Calculated properties

PtN$_2$O$_2$ (R$\bar{3}$m), Ni-on-Pt substitution, 1 in 7
functional: HSE06
calculated gap between filled and empty levels: 2.046 eV

TaNb$_2$MoS$_8$ (P$\bar{6}$m2), neutral Nb interstitial, 48-atom cell, from the pure elements
functional: LDA
remark: doubtful: it includes the strain energy of another functional's geometry
formation energy: -2.88 eV

CdInAlSe$_4$ (I$\bar{4}$), Cl-on-Se substitution, 1 in 20
functional: LDA
remark: doubtful
net spin moment of the cell: 0.275 μB
largest spin moment on one atom: 0.067 μB

IrPtSn$_4$ (P4/mmm), (101)-oriented surface, 14.8 Å film
functional: HSE06
work function: 4.33 eV

CrZrTaC$_3$ (Imm2), S-on-C substitution (site 1 of 3), 1 in 15
functional: r2SCAN
density of states within about 0.4 eV of the Fermi level: 0.211 states/eV per atom
spin polarisation near the Fermi level: 2.55 %
net spin moment of the cell: 12.91 μB
largest spin moment on one atom: 2.467 μB

Ti$_5$Ge$_2$Sb (I4/mcm), neutral Ge on the Ti site (11-fold site), 32-atom cell, from the pure elements
functional: HSE06
remark: doubtful: it includes the strain energy of another functional's geometry
formation energy: 1.81 eV

C14 HfMn$_2$ (P6$_3$/mmc), Zr-on-Hf substitution, 1 in 12
functional: r2SCAN+rVV10
remark: doubtful: the cells may be in different spin or electronic states, so their differences needn't come from the stated change
substitution energy: 0.01 eV

rubidium iron molybdate (RbFeMo$_2$O$_8$) (P$\bar{3}$)
functional: PBEsol+SOC
remark: not the ground state
magnetic moment: 0.42 μB per atom